DFT results

Task: estimate the SCAN result for Cl substituting for O (site 1 of 2) in Cs3TaO8 in I-42m (1 in 16) (remark: doubtful: it includes the strain energy of another functional's geometry).
Answer: substitution energy -0.48 eV

Q: What does GGA-PBE give for a selenium-on-phosphorus substitution in zinc blende boron phosphide in F$\bar{4}$3m, No. 216 (1 in 27) (remark: doubtful: it includes the strain energy of another functional's geometry)?
A: The substitution energy is 2.36 eV.

Q: What does GGA-PBE give for O substituting for N (next to 4 Ge) in SnGe5N8 in R-3m (1 in 16)?
A: The substitution energy is -1.73 eV.

Task: estimate the SevenNet-l3i5 (machine-learned potential) result for an antimony-on-tungsten substitution in trigonal NbWS$_3$Se in P3m1, No. 156 (1 in 4) (remark: doubtful: it includes the strain energy of another functional's geometry).
Answer: substitution energy 3.45 eV